- VS2N3Cl2 (P-1): rev-vdW-DF2 formation energy -0.40 eV per atom
- CaIr2Al9 (P6/mmm, no. 191): optB86b-vdW (remark: doubtful: it includes the strain energy of another functional's geometry) formation energy -0.51 eV per atom
- Mg2In7 (P-31m, no. 162): HSE (remark: doubtful: it includes the strain energy of another functional's geometry) formation energy -0.04 eV per atom
- ScSbSe2Te (Cm, no. 8), 2D form, 1 ML: N12 (remark: doubtful: it includes the strain energy of another functional's geometry) formation energy -0.81 eV per atom
- LaMnTiGe2 (I-4m2, no. 119): MACE-MPA-0 (machine-learned potential) formation energy -0.62 eV per atom
- Sc5CoAg4 (P4/mmm, no. 123): r²SCAN formation energy -0.30 eV per atom
- Na2TaBiO6 (R3, no. 146): r²SCAN formation energy -2.04 eV per atom
- RuCo8 (I4/mmm, no. 139): MACE-MPA-0 (machine-learned potential) formation energy 0.08 eV per atom
- WCr (P4/nmm, no. 129): MS-PBEl (remark: doubtful: it includes the strain energy of another functional's geometry) formation energy 0.15 eV per atom
- TiNb2Mo6 (P-31m): DFT-LDA (remark: doubtful: it includes the strain energy of another functional's geometry) formation energy -0.09 eV per atom
- Al3Ga3P5As (P1, no. 1): r²SCAN formation energy -0.62 eV per atom
- YRu4As6P6 (R-3, no. 148): TPSS (remark: doubtful: it includes the strain energy of another functional's geometry) formation energy -0.47 eV per atom
- Ga5P2Sb3 (Imm2, no. 44): r²SCAN formation energy -0.30 eV per atom
- InGa3P3Sb (Pm, no. 6): GGA-PBEsol formation energy -0.21 eV per atom
- NdPdPb2 (Cmcm, no. 63): GGA-PBEsol formation energy -0.43 eV per atom
- SrRu2Ge2 (Fddd): DFT-LDA (remark: doubtful: it includes the strain energy of another functional's geometry) formation energy -0.47 eV per atom